## H interstitial defect near the HfO2–GaN(0001) interface, 2.4 Å inside GaN from interface 2, where its N face (000-1) meets HfO2, charge +1 geometry bonded to 1 N, charge -1 geometry bonded to 3 Ga
hybrid DFT (HSE06) results
remark: one site in one model; shallow levels aren't counted; its depth differs with its charge
stable charge from the valence band maximum to the conduction band minimum of GaN: 1 e